Q: What does r²SCAN+rVV10 give for orthorhombic RuP<sub>2</sub> (010) covered by rhombohedral Al<sub>6</sub>Ge<sub>5</sub> (10-11)?
A: The work of separation W<sub>sep</sub> is 1.71 J m⁻² and the potential step due to the interface dipole is -0.64 eV.

Q: What does r²SCAN+rVV10 give for monoclinic As<sub>2</sub>Te<sub>3</sub> (201) covered by tetragonal Nb<sub>21</sub>S<sub>8</sub> (110) (remark: this method failed a lab check: work of separation)?
A: The work of separation W<sub>sep</sub> is 2.96 J m⁻².